vdW-DF-C09 gives CoAgCu3 [R3m] (-2% biaxial strain in the (0001) plane) a density of states N(E) averaged over approximately EF ± 0.2 eV of 0.583 states/eV per atom, a DOS spin polarization near EF of -46.62 % and a maximum site-projected spin moment of 1.521 μB.
HSE06 gives lutetium orthoniobate (LuNbO4) [I4_1/a, no. 88] (constrained to the LuBiO4 lattice) a mean nearest-neighbour (NN) spacing of 1.955 angstrom and a mean distance d_avg of the 4 nearest atoms from the Nb site of 1.872 angstrom.
rVV10 predicts that C10H8N2O2Te [P-1, no. 2] has a Hill shear modulus of 4.58 GPa, a Hill-averaged Young's modulus of 12.51 GPa and a Poisson's ratio νH in the Hill approximation of 0.365.
r2SCAN gives Ru3Al3Ti2 [R-3m, no. 166] a crystal density of 6.781 g/cm3, a mean nearest-neighbour (NN) spacing of 2.601 angstrom, an a of 5.552 angstrom, a unit cell dimension c of 26.42 angstrom and a mean distance d_avg of the 12 nearest atoms from the Ru site of 2.717 angstrom.
PBEsol predicts that Ga2AlB2P5 [R3m] (+2% uniaxial strain along [0001]) has an average electron effective mass of 0.37 m0.
r2SCAN gives La3Cd4 [Immm] (on the lattice of La3Ga4) a density of states N(E) averaged over approximately EF ± 0.2 eV of 1.343 states/eV per atom.
HSE06 gives Co4EuP3 [P4/mmm, no. 123] a magnetic moment per atom of 0.86 μB/atom.
SOGGA11 predicts that Co3Ge [Cmcm, no. 63] (alternating spin-up and spin-down (001) planes) has a density of states N(E) averaged over approximately EF ± 0.2 eV of 2.222 states/eV per atom, a maximum site-projected spin moment of 0.556 μB and an energy relative to the ferromagnetically initialized state of 101.5 meV per Co atom.
rev-vdW-DF2 gives Bi2CaS4 [R-3m, no. 166] an average electron effective mass of 0.27 m0.
r2SCAN gives Al2Cu2NiPtTa2 [P-4m2, no. 115] a bulk modulus B of 199 GPa.
HSE06 predicts that zinc aluminate spinel ([001], [110] shear strain component = +1.5%) has a mean nearest-neighbour (NN) spacing of 1.916 angstrom, a shortest Zn nearest-neighbour distance of 1.948 angstrom and a maximum first-shell bond length around zinc of 1.959 angstrom.
r²SCAN+D3(BJ) predicts that C52H46Se4 [P-1, no. 2] has a cell volume per atom of 11.1 A^3/atom.
DSH predicts that Al3Ga5Se7S [P3m1, no. 156] (under 1 GPa) has a calculated bandgap of 1.95 eV.
r²SCAN+D3(BJ) predicts that SnGeS2Se2 [Cm, no. 8] ((100) plane strained biaxially by +2%) (remark: doubtful) has an average electron effective mass of 0.31 m0.
PET-OMAD-S (machine-learned potential) gives Cu2Pd4YSi [R-3m, no. 166] a Hill shear modulus of 27.76 GPa, a Hill-averaged Young's modulus of 78.02 GPa, an elastic constant C11 of 211.0 GPa, an elastic constant C12 of 134.0 GPa, an elastic constant C13 of 106.6 GPa and an elastic constant C33 of 151.2 GPa.
PBEsol predicts that Al8NiCoRh6 [I4/mmm, no. 139] ((001) plane strained biaxially by +3%) has a cell volume per atom of 13.2 A^3/atom.